First-principles data

Within rev-vdW-DF2, W_{Sc} in ScZrRh₂ (P4/mmm, tetragonal) (on 1 of 8 sublattice sites) is found to have a density of states within about 0.4 eV of the Fermi level of 0.692 states/eV per atom.

Within PBEsol+DMFT, Nᵢ (q = 0) in Sr₃VN₃ (Cmcm, orthorhombic) (28-atom supercell) is found to have a largest lasting moment of a d shell in the paramagnet of 0.797 μB and a largest instantaneous moment of a d shell of 1.681 μB.

The (110) surface of Mg5Zn (P4/mmm) (11.2 Å film) was studied in r2SCAN-L, where its density of states within about 0.2 eV of the Fermi level equals 0.501 states/eV per atom.

InAl₅P₂Bi₃As (P1, triclinic) was studied in GGA-PBEsol, where its energy of mixing from InAl5P2Bi4 and InAl5P2As4 in the Cm structure equals 7.862 meV/atom.

The (11-20) surface of Ag4CuIn3 (P3m1) (7.7 Å film) was studied in LDA (remark: doubtful), where its density of states within about 0.2 eV of the Fermi level equals 0.377 states/eV per atom.

Within HSE, the (112̄0) surface of Ti₃VC₂Sb₂ (P3m1, trigonal) (slab thickness = 6.4 Å) is found to have a calculated band gap of 0.00 eV.

PdInPb (Ima2, orthorhombic) was studied in LDA, where its formation energy equals -0.33 eV/atom.

Within rVV10, a nanosheet of Sb₂OSSe (C2/m, monoclinic) (1L nanosheet) is found to have a cleavage energy of 0.46 J/m2.